DFT results

r2SCAN meta-GGA predicts that Sb substituting for Ta (site 4 of 4) in Ta2NbN3 in P3 (25% Sb) has a D(E) averaged from about 0.4 eV below to about 0.4 eV above EF of 0.290 states/eV per atom.
WC predicts that TiGeSi(0 0 1) surface in C2/c (t_film = 8.6 Å) has a D(E) averaged from about 0.2 eV below to about 0.2 eV above EF of 0.850 states/eV per atom.
DFT (PBEsol) predicts that TiN (titanium mononitride) has a cell parameter a of 4.205 angstrom. Experimentally, it has a = 4.23 Å.
PET-OMat-S (machine-learned potential) predicts that chalcopyrite copper aluminum telluride(1 1 0) surface (t_film = 6.4 Å) has a surface energy per unit area of 0.3 J/m².
DFT (PBE) gives Va_O (q = 0) (site 6 of 7) in Mg2Zn5O7 in R3m (supercell size: 42 atoms) a calculated largest gap near EF of 0.663 eV and a calculated electronic gap between occupied and empty levels of 0.663 eV.
DFT (PBEsol) predicts that H_i (q = 0) in GaAs (gallium(III) arsenide) (32-atom supercell, Ga-rich conditions) (remark: doubtful) has an energy of formation of 1.7 eV.
PET-MAD-S 1.6+D3(BJ) (machine-learned potential) gives ordered HfSe1.5S0.5 in Cm an incompressibility of 33 GPa.
optB88-vdW gives Va_S (q = 0) (site 1 of 2) in Pt3S2Se4 in P3m1 (relative to the pure elements, supercell of 36 atoms) (remark: doubtful: it includes the strain energy of another functional's geometry) an energy of formation of 1.9 eV.
SevenNet-l3i5 (machine-learned potential) predicts that MnAu2(1 1 0) surface in I4/mmm (t_film = 4.7 Å) has a surface energy per unit area of 0.8 J/m².
PET-OMAD-S (machine-learned potential) predicts that Ru3Rh4 in C2/m has an incompressibility of 295 GPa.
DFT-LDA gives a sheet of 2H-WTe2 in P63/mmc (3 layers) an E_vac − E_CBM of 3.8 eV.
DFT (PBEsol) predicts that a neutral Ge vacancy in Ge3Si3N8 in R3 (28-atom cell) has a total spin magnetic moment of the cell of 3.999 Bohr magnetons and a highest spin moment of any atom of 0.499 Bohr magnetons.
revPBE gives Ga2AlAsSb2(11-20) surface in P3m1 (t_film = 4.3 Å) an E_vac − E_CBM of 3.4 eV.
DFT (PBEsol) gives NbMoN2 in P-6m2 a cell parameter a of 2.891 angstrom and a cell parameter along the c axis of 5.673 angstrom.
PET-MAD-S 1.6+D3(BJ) (machine-learned potential) gives Sb4SeS3I4 in Pm a mean atomic volume of 30 Å³ per atom.
RPBE gives Si (elemental silicon) a calculated E_gap of 0.7 eV. Experiment gives Si (Fd-3m) a band gap of 1.12 eV (diamond structure).
DFT (PBE) gives the (10-10) surface of 6H-ZnS in P63mc (4.4 Å film) a surface energy per unit area of 0.7 J/m².
TPSS gives P_C (site 3 of 4) in Ta5NbC6 in P2/m (16.7% P-doped) a D(E) averaged from about 0.4 eV below to about 0.4 eV above EF of 0.389 states/eV per atom.
DFT (PBE) gives Y substituting for Sr in SrIn2 in Cmcm (1 in 8) a D(E) averaged from about 0.4 eV below to about 0.4 eV above EF of 0.256 states/eV per atom.
rev-vdW-DF2 gives Mo3Ag2(1 0 0) surface in C2/m (t_film = 6.8 Å) a work function Φ of 4.7 eV.
PET-OMAD-S (machine-learned potential) predicts that the (10-10) surface of NiAs-type ZrTe in P63/mmc (9.6 Å film) has a surface energy per unit area of 0.8 J/m².
PET-MAD-S 1.6 (machine-learned potential) predicts that the (11-20) surface of CaCdZnSb2 in P3m1 (9.1 Å film) has a surface energy per unit area of 0.6 J/m².
DFT (PBE) predicts that W2CO(11-20) surface in P3m1 (t_film = 7.3 Å) has an ionization potential (IP) of 4.6 eV.
r2SCAN meta-GGA gives a 2D sheet of ordered Hf0.5Zr0.5S2 an E_vac − E_CBM of 5.2 eV.
RPBE gives CoNiGeSi(0 1 0) surface in P2_1/m (t_film = 9.7 Å) a calculated E_gap of 0.0 eV.
PBE+D3 gives ordered BiSbSe1.5Te1.5(0 1 0) surface in Cm (t_film = 4.2 Å) an ionization potential (IP) of 5.1 eV.
r2SCAN meta-GGA predicts that Va_Ti (q = 0) in TiP2S6 in Fdd2 (supercell size: 36 atoms) has an average displacement of first-nearest-neighbor atoms away from the defect site of -0.103 angstrom and a maximum host-atom displacement of 1.333 angstrom.
r²SCAN+rVV10 predicts that MnCrAl2O4Cl4 in Fmm2 has a mean atomic volume of 15 Å³ per atom.
DFT (PBE) predicts that the (1 1 0) surface of NaC (disodium acetylide) in I4_1/acd (t_film = 11.8 Å) has a calculated E_gap of 3.2 eV.
DFT (PBE) predicts that Zr3CN2 in I4/mmm (remark: doubtful: it includes the strain energy of another functional's geometry) has a formation energy from the elements of -1.5 eV atom⁻¹.
PET-MAD-S 1.6 (machine-learned potential) predicts that hcp elemental silver(0001) surface (t_film = 9.6 Å) has a surface energy per unit area of 0.9 J/m². As measured, Ag (Fm-3m) has a mean surface energy of 1.12 J/m² (polycrystal).
rev-vdW-DF2 gives ordered NiGe0.5Si0.5(0 0 1) surface in P2_1/m (t_film = 11.3 Å) a D(E) averaged from about 0.2 eV below to about 0.2 eV above EF of 0.442 states/eV per atom.